Task: estimate the DFT-PBEsol result for Ge-substituted Pca2₁ Hf₀.₅Zr₀.₅O₂, 6.25% of cation sites ((111) film with ε_xx = ε_yy = +2% in the film plane, one Hf₁₅Zr₁₅Ge₂O₆₄ SQS supercell, all polar units switched together via the tetragonal phase) (remark: not checked against measurements; the tetragonal structure is distorted).
Answer: switching barrier 27.1 meV per formula unit, energy of the reversed state relative to the start, with the dopants left in place 15.8 meV per formula unit and spontaneous polarization (half the charge switched along c) 38.9 μC/cm²

Task: estimate the r²SCAN+rVV10 result for polar orthorhombic (Pca21) HfO2 with Ce on 9.38% of the cation sites (stress-free, one quasi-random Hf29Ce3O64 cell, uniform polarization reversal through the tetragonal structure) (remark: not checked against measurements).
Answer: switching barrier 63.0 meV per formula unit, energy of the reversed state relative to the start, with the dopants left in place 3.3 meV per formula unit and spontaneous polarization (half the charge switched along c) 50.3 μC/cm²

Task: estimate the DFT (LDA) result for Pca2₁ Hf₀.₅Zr₀.₅O₂ with 6.25% La on cation sites, compensated by vacancies on 1.56% of O sites ((001) thin film, in-plane biaxial strain +1%, one Hf₁₅Zr₁₅La₂O₆₃ quasirandom supercell, homogeneous ferroelectric switching along the Pbcm path in which O²⁻ penetrates the cation planes) (remark: not checked against measurements).
Answer: switching barrier 137.3 meV per formula unit, energy of the reversed state relative to the start, with the dopants left in place 5.1 meV per formula unit and spontaneous polarization (half the charge switched along c) 66.0 μC/cm²

Q: What does DFT (LDA) give for La-substituted wurtzite Al₀.₇₅Sc₀.₂₅N (16.7% cation-site substitution) ((0001) film, -1% biaxial strain, one Al₂₈Sc₁₂La₈N₄₈ SQS, lowest-barrier unconstrained switching path found, 48 f.u.) (remark: not checked against measurements; the path passes a structure below both polar states; the saddle is unconfirmed)?
A: The switching barrier is 26.8 meV per formula unit.

Q: What does HSE06 on r²SCAN+rVV10 geometries give for Pca2₁ ZrO₂ with 6.25% Dy on cation sites, compensated by vacancies on 1.56% of O sites (unstressed, one Zr₃₀Dy₂O₆₃ SQS, uniform polarization inversion, SA-type oxygen displacement across the cation planes, Pbcm structure on the path) (remark: not checked against measurements)?
A: The switching barrier is 162.8 meV per formula unit.

Task: estimate the DFT (LDA) result for charge-compensated Al/Sc co-doped polar orthorhombic Hf₀.₅Zr₀.₅O₂ (Pca2_1) with Al on 6.25% and Sc on 6.25% of cation sites and vacancies on 3.12% of O sites (σ = 0, Hf₁₄Zr₁₄Al₂Sc₂O₆₂ SQS (one configuration), homogeneous P reversal through P4_2/nmc) (remark: not checked against measurements; a more distorted form of the stress-free polar phase is lower; probably an upper bound).
Answer: switching barrier 50.7 meV per formula unit

Q: What does HSE06 on r²SCAN+rVV10 geometries give for Ti-substituted Pca2₁ HfO₂, 12.5% of cation sites (σ = 0, Hf₂₈Ti₄O₆₄ SQS (one configuration), homogeneous P reversal through P4_2/nmc) (remark: not checked against measurements; the tetragonal structure is distorted)?
A: The switching barrier is 56.3 meV per formula unit.

Task: estimate the DFT-PBEsol result for polar orthorhombic (Pca21) Hf0.5Zr0.5O2 with Fe on 6.25% of the cation sites and compensating vacancies on 1.56% of the O sites (stress-free, one quasi-random Hf15Zr15Fe2O63 cell, uniform polarization reversal with the polar and spacer layers swapping roles) (remark: not checked against measurements; another path to the same state is lower).
Answer: switching barrier 88.1 meV per formula unit

Task: estimate the HSE06 on r²SCAN+rVV10 geometries result for Pca2₁ Hf₀.₅Zr₀.₅O₂ with 6.25% Ga on cation sites, compensated by vacancies on 1.56% of O sites ((001) thin film, in-plane biaxial strain +1%, one Hf₁₅Zr₁₅Ga₂O₆₃ quasirandom supercell, homogeneous ferroelectric switching along the Pbcm path in which O²⁻ penetrates the cation planes) (remark: not checked against measurements).
Answer: switching barrier 185.7 meV per formula unit

Q: What does DFT-r2SCAN give for Sc-substituted wurtzite GaN (4.17% cation-site substitution) (0 GPa, one Ga₄₆Sc₂N₄₈ quasirandom supercell, spatially uniform +P to −P switching through P6_3/mmc) (remark: not checked against measurements)?
A: The switching barrier is 457.2 meV per formula unit and the energy of the reversed state relative to the start, with the dopants left in place is 0.0 meV per formula unit.

Task: estimate the DFT (LDA) result for Pca2₁ ZrO₂ with 6.25% Ga on cation sites, compensated by vacancies on 1.56% of O sites (unstressed, one Zr₃₀Ga₂O₆₃ SQS, uniform polarization inversion, SA-type oxygen displacement across the cation planes, Pbcm structure on the path) (remark: not checked against measurements).
Answer: switching barrier 122.0 meV per formula unit, energy of the reversed state relative to the start, with the dopants left in place 9.5 meV per formula unit and spontaneous polarization (half the charge switched along c) 71.3 μC/cm²

Q: What does HSE06 on r²SCAN+rVV10 geometries give for polar orthorhombic (Pca21) HfO2 with Zr on 75% of the cation sites, with the dopants filling adjacent cation planes in turn, normal to the polar phase's a axis (stress-free, Zr24Hf8O64 cell, uniform polarization reversal through the tetragonal structure) (remark: not checked against measurements)?
A: The switching barrier is 49.4 meV per formula unit.

Task: estimate the HSE06 on r²SCAN+rVV10 geometries result for Zn/Mo co-substituted wurtzite AlN with cation-site fractions of 12.5% Zn and 4.17% Mo (0 GPa, one Al₄₀Zn₆Mo₂N₄₈ quasirandom supercell, spatially uniform +P to −P switching through P6_3/mmc) (remark: not checked against measurements; a structure has almost no gap, so the k-mesh may be too coarse).
Answer: switching barrier 188.4 meV per formula unit

Task: estimate the HSE06 on r²SCAN+rVV10 geometries result for Pca2₁ Hf₀.₅Zr₀.₅O₂ with 9.38% Ni on cation sites, compensated by vacancies on 4.69% of O sites (σ = 0, Zr₁₅Hf₁₄Ni₃O₆₁ SQS (one configuration), homogeneous P reversal through P4_2/nmc) (remark: not checked against measurements).
Answer: switching barrier 29.6 meV per formula unit

Task: estimate the DFT-r2SCAN result for polar orthorhombic ZrO₂ (space group Pca2_1) with 6.25% of the cations replaced by Lu and 6.25% by Ta (unstressed, one Zr₂₈Lu₂Ta₂O₆₄ SQS, uniform polarization inversion, SA-type oxygen displacement across the cation planes, Pbcm structure on the path) (remark: not checked against measurements).
Answer: switching barrier 141.0 meV per formula unit, energy of the reversed state relative to the start, with the dopants left in place -0.3 meV per formula unit and spontaneous polarization (half the charge switched along c) 68.1 μC/cm²

Q: What does DFT-PBEsol give for wurtzite GaN with Mg on 16.7% of the cation sites and Nb on 8.33% of the cation sites (stress-free, one quasi-random Ga36Mg8Nb4N48 cell, uniform polarization reversal through the layered hexagonal structure) (remark: not checked against measurements)?
A: The switching barrier is 296.7 meV per formula unit, the energy of the reversed state relative to the start, with the dopants left in place is 4.5 meV per formula unit and the spontaneous polarization (half the charge switched along c) is 128.6 μC/cm².